Simulation summary

MnFeNi2Pt4 (I4/mmm) / PET-OMat-S (machine-learned potential) (remark: doubtful: the cell and its end members may not have kept one structure) / energy of mixing from MnFeNi6 and MnFePt6 in the Fm-3m structure: -40.29 meV/atom